Calculated properties

Al at the (310)[001] Σ5 STGB of bcc W, sitting substitutionally on W positions, solute excess counted as 1.26 solute atoms per nm² | PBEsol + Landauer transport (remark: the same calculation in r2SCAN missed its lab check on pure metals' clean boundaries; may not be converged) | specific resistance added to the clean boundary's 0.15 fΩ m² | specific resistance 1.18 fΩ m² | mean electron reflection probability 52.8 % | Landauer conductance per area 0.4487 ×10¹⁵ S/m²
Mg at the symmetric Σ11 (332)[1$\bar{1}$0] tilt GB in face-centered cubic Cu, sitting substitutionally on Cu positions, solute excess counted as 0.83 solute atoms per nm² | r²SCAN + Landauer transport (remark: this method missed its lab check on pure metals' clean boundaries; may not be converged) | specific resistance added to the clean boundary's -0.003 fΩ m² | specific resistance 0.179 fΩ m² | mean electron reflection probability 16.7 % | Landauer conductance per area 0.9338 ×10¹⁵ S/m²
Si substituting for Al at the Σ5 (310)[001] symmetric tilt grain boundary in θ-CuAl2, solute coverage 1.1 atoms/nm² | r²SCAN + Landauer transport (remark: this method missed its lab check on pure metals' clean boundaries; may include another fault beside the boundary; may not be converged) | specific resistance added to the clean boundary's 0.035 fΩ m² | specific resistance 0.537 fΩ m² | mean electron reflection probability 33.2 % | Landauer conductance per area 0.6186 ×10¹⁵ S/m²
Ti impurity in a Σ5(001) twist boundary of FCC Al, sitting substitutionally on Al positions, solute excess counted as 1.25 solute atoms per nm² | LAK + Landauer transport (remark: the same calculation in r2SCAN missed its lab check on pure metals' clean boundaries; the solute changed the boundary's structure; may not be converged) | specific resistance added to the clean boundary's 0.129 fΩ m² | specific resistance 0.431 fΩ m² | mean electron reflection probability 38.3 % | Landauer conductance per area 0.8875 ×10¹⁵ S/m²
Mn solute at the fcc Ir Σ3 (112)[1$\bar{1}$0] STGB, sitting substitutionally on Ir positions, solute excess counted as 2.76 solute atoms per nm² | PBEsol + Landauer transport (remark: the same calculation in r2SCAN missed its lab check on pure metals' clean boundaries; what a magnetic solute adds depends strongly on the functional; may not be converged) | specific resistance added to the clean boundary's 0.086 fΩ m² | specific resistance 0.648 fΩ m² | mean electron reflection probability 56.6 % | Landauer conductance per area 0.8733 ×10¹⁵ S/m²
Mn at the hcp Ru Σ7(0001) twist boundary, sitting substitutionally on Ru positions, solute excess counted as 2.26 solute atoms per nm² | r²SCAN + Landauer transport (remark: this method missed its lab check on pure metals' clean boundaries; the functionals differ widely on the added resistance; what a magnetic solute adds depends strongly on the functional; may not be converged) | specific resistance added to the clean boundary's 0.101 fΩ m² | specific resistance 0.728 fΩ m² | mean electron reflection probability 55.1 % | Landauer conductance per area 0.7569 ×10¹⁵ S/m²
substitutional Mo on Sc sites at the Σ5 (310)[001] STGB in L1₂ Al$_3$Sc, solute coverage 1.89 atoms/nm² | PBEsol + Landauer transport (remark: the same calculation in r2SCAN missed its lab check on pure metals' clean boundaries; may not be converged) | specific resistance added to the clean boundary's 0.16 fΩ m² | specific resistance 1.92 fΩ m² | mean electron reflection probability 52.7 % | Landauer conductance per area 0.2748 ×10¹⁵ S/m²
Mn at the Σ9 symmetric tilt GB in fcc Rh with boundary plane (221) and tilt axis [1$\bar{1}$0], sitting substitutionally on Rh positions, solute excess counted as 2.31 solute atoms per nm² | LDA + Landauer transport (remark: the same calculation in r2SCAN missed its lab check on pure metals' clean boundaries; what a magnetic solute adds depends strongly on the functional; may not be converged) | specific resistance added to the clean boundary's 0.059 fΩ m² | specific resistance 0.465 fΩ m² | mean electron reflection probability 51.1 % | Landauer conductance per area 1.099 ×10¹⁵ S/m²
Ta-doped Σ17(530)[001] symmetric tilt grain boundary in bcc Mo, sitting substitutionally on Mo positions, solute excess counted as 1.15 solute atoms per nm² | LAK + Landauer transport (remark: the same calculation in r2SCAN missed its lab check on pure metals' clean boundaries; may not be converged) | specific resistance added to the clean boundary's 0.022 fΩ m² | specific resistance 0.959 fΩ m² | mean electron reflection probability 52.5 % | Landauer conductance per area 0.5478 ×10¹⁵ S/m²
substitutional Mn on the Al site at the Σ7(321)[$\bar{1}$11] symmetric tilt grain boundary in CsCl-type RuAl, solute coverage 3.0 atoms/nm² | PBEsol + Landauer transport (remark: the same calculation in r2SCAN missed its lab check on pure metals' clean boundaries; the solute hardly binds there; the solute's site lies off the boundary plane; what a magnetic solute adds depends strongly on the functional; may not be converged) | specific resistance added to the clean boundary's 0.41 fΩ m² | specific resistance 1.48 fΩ m² | mean electron reflection probability 66.9 % | Landauer conductance per area 0.4528 ×10¹⁵ S/m²